Within HSE06 on r²SCAN geometries, an In atom (with a share of the trapped electrons; neighbours O at 2.19, 2.20 and 2.22 Å; nearest metal In at 2.98 Å; 2.71 Å from the defect) at interstitial H (charge -1; as a hydroxyl; nearest metals Zn at 2.5 Å, Ga at 2.6 Å, In at 2.7 Å, Zn at 2.8 Å and Ga at 3.0 Å) in amorphous InGaZnO4 of low density (5.53 g/cm³) (remark: such values missed their lab check, which had only other elements; a learned potential made the glass; the structure isn't a minimum in HSE06; metals trap two of the electrons, and in HSE06 such forms are almost never as stable as charge +1; includes a lasting rearrangement of the glass) is found to have a ¹¹⁵In quadrupole coupling C_Q (eQV_zz/h) of -339 MHz and an asymmetry parameter η of the electric field gradient tensor of 0.58.